The lithium–carbon complex ($\mathrm{Li_{i}}$–$\mathrm{C_{O}}$) in monoclinic hafnium dioxide (P2$_1$/c, #14) was studied in DFT-HSE06, where its binding energy E$_b$ (energy cost of separating the pair) for E$_F$ = E$_v$ + E$_g$/2 equals 0.42 eV and its binding energy E$_b$ (energy cost of separating the pair) for neutral defects equals 3.26 eV.